Computed values

Rh3La2Ge (space group No. 194), (10-10) surface, d_slab = 4.9 Å by HSE06 -> calculated E_gap 0.0 eV
SrGe2P2 (space group No. 166), atomically thin sheet, layer number N = 1 by rVV10 -> calculated E_gap 0.9 eV
Co4Mn2PdFe2 (space group No. 12) by PBEsol+DMFT -> calculated E_gap 0.0 eV
LuLi3Ag2 (space group C2/m) by HSE06 -> calculated E_gap 0.0 eV